CrB-type NbB, -0.8% (001) biaxial strain
functional: DFT-PBEsol
remark: without LO-TO splitting
maximum zone-center phonon frequency (no LO-TO splitting): 605 cm-1

Ga4AlAs3N2 in C2
functional: DFT-r2SCAN
remark: without LO-TO splitting
maximum zone-center phonon frequency (no LO-TO splitting): 586 cm-1

MoRuNiAl in F-43m, on the lattice of TiRuNiAl
functional: DFT-PBEsol
remark: without LO-TO splitting
maximum zone-center phonon frequency (no LO-TO splitting): 322 cm-1

PdNi2Al in P4/mmm
functional: EAM (force field)
remark: without LO-TO splitting
maximum zone-center phonon frequency (no LO-TO splitting): 302 cm-1